We ran Boltzmann equation in PET-MAD, on a structure that the potential relaxed and DFT didn't on PdO2 (P-3m1, no. 164) (temperature: 300) and found that its MLIP-BTE ⟨κ_lat⟩ at room temperature is 146.17 W/mK, its average lattice thermal conductivity without isotope scattering at room temperature from the Boltzmann transport equation with a machine-learned interatomic potential is 173.65 W/mK, its average fractional linewidth Γ/ω at room temperature from the phonon BTE with an ML potential is 0.3 %, its coherence fraction κ_C/κ_L at room temperature (MLIP, BTE) is 0.0 %, its relative contribution of four-phonon processes to the scattering of heat-carrying modes at room temperature, from the Boltzmann transport equation with a machine-learned potential is 5 % and its MLIP-BTE mean free path Λ_50 at 50% thermal conductivity accumulation at room temperature is 159.1 nm.
We ran hybrid DFT (HSE06) on Tl2WO4 (C2) and found that its theoretical minimum vertical gap between the valence and conduction bands is 4.51 eV.
We ran PBEsol, from the optical spectrum on BaAl6Ge2 (P4/mmm) (wavelength: 532, thickness: 10) and found that its Drude plasma energy ħω_p is 5.93 eV.
When GaPtGe (F-43m, no. 216) (wavelength: 300, thickness: 10) is calculated with DFT-PBEsol, the b* value is 1, the chroma C* is 4, the solar absorption efficiency of a flat surface is 35 %, the visible light transmittance of a film 10 nm thick is 26 %, the width of the spectral range with hyperbolic behavior is 0.00 eV and the difference in reflectivity between polarization directions at a wavelength of 300 nm is 0 points.
When SbSeI (Pnma) (gap: HSE06, wavelength: 589, thickness: 100) is calculated with PBE+D3 with independent particles and HSE06's gap, where absorption reaches 1 per μm (remark: by direct transitions alone, 0.09 eV above the indirect gap), the photon energy at which the absorption coefficient reaches 1 μm⁻¹ is 2.02 eV.
When CaSiH6 (F-43m) is calculated with r2SCAN+rVV10, the crystallographic density D_x is 1.58 g cm⁻³, the E_compound − E_competing phases is 29 meV per atom and the crystal binding energy relative to isolated atoms is 2.87 eV/atom.
When Cr2CeB6 (Immm, no. 71) is calculated with DFT (r2SCAN), the magnetic moment per atom is 0.00 μ_B/atom.
When GeTe (P63mc) is calculated with HSE06+D3, the ε_inf is 8.34, the lowest optical phonon frequency at Γ is -22 1/cm and the ω_max(Γ) with LO–TO splitting is 239 1/cm. In experiments on GeTe (R3m), the electronic permittivity is 36 (295 K).
When Cs2Mo3As3 (P-6m2) is calculated with r2SCAN+rVV10, the largest principal value of the plasma frequency tensor is 2.47 eV.
When Ni3Y3C2 (P-4m2, no. 115) is calculated with PBEsol, Reuss's bound at 300 K, the B_R (300 K, PBEsol) is 114.5 GPa.
When rutile SnO2 is calculated with r2SCAN+rVV10, the theoretical Kane energy parameter of the lowest vertical band-to-band transition is 0.00 eV.
We ran DFT (r2SCAN) on NbBiSr2O6 (P2_1/c, no. 14) and found that its ΔH_f is -2.69 eV/atom.